First-principles data

1. Co-Pd compound Co7Pd (P-6m2): r2SCAN total magnetic moment per atom 1.61 μB per atom
2. NiFe2Se4 (nickel iron selenide) (C2/m), -2.25% (001) biaxial strain, out-of-plane dimension fixed: r2SCAN total magnetic moment per atom 0.62 μB per atom
3. TiW3C2N2 (P3m1): PBEsol total magnetic moment per atom 0.06 μB per atom
4. HfFeBC (P4/nmm): r2SCAN (remark: not the ground state) total magnetic moment per atom 0.38 μB per atom
5. Ba2UCu2S5 (barium uranium copper sulfide) (C2/m): PBEsol total magnetic moment per atom 0.20 μB per atom
6. gadolinium iron garnet (Gd3Fe5O12): mTASK total magnetic moment per atom 2.30 μB per atom [measured: saturation moment per atom 0.8 μB (garnet, polycrystal, at 0 K)]
7. DySH (P-6m2): SCAN+rVV10 total magnetic moment per atom 1.67 μB per atom
8. Pd-Mn compound Pd3Mn7 (C2/m): PBEsol (remark: doubtful) total magnetic moment per atom 0.49 μB per atom
9. Co-Ag-Cu compound CoAgCu6 (Pmm2): HSE06 total magnetic moment per atom 0.00 μB per atom
10. RbFeO6I (P312): PBEsol total magnetic moment per atom 0.22 μB per atom
11. Co-Ni-Li compound CoNi2Li (P4/mmm): MS2 total magnetic moment per atom 0.74 μB per atom
12. Sr2CuP2O8 (C2/m): r2SCAN (remark: doubtful: two programs disagree under PBEsol) total magnetic moment per atom 0.08 μB per atom
13. Ba2RuFeSe6 (Fm-3m): LDA total magnetic moment per atom 0.41 μB per atom
14. Zr4Co5Ag3Sn4 (P-43m): MS2 (remark: doubtful) total magnetic moment per atom 0.38 μB per atom
15. lithium hexafluoromolybdate(IV) (P312), -0.5% isotropic strain within the (0001) plane: WC total magnetic moment per atom 0.22 μB per atom
16. GeMnSe4 (C2/m): r2SCAN+rVV10 total magnetic moment per atom 0.47 μB per atom